Simulation summary

Tl2HgZnF6 in R-3, gap: HSE06, wavelength: 589, thickness: 500 / r2SCAN with independent particles and HSE06's gap, at long wavelengths / static refractive index in the independent-particle approximation: 1.82 / Δn(ω→0) in the IPA: 0.003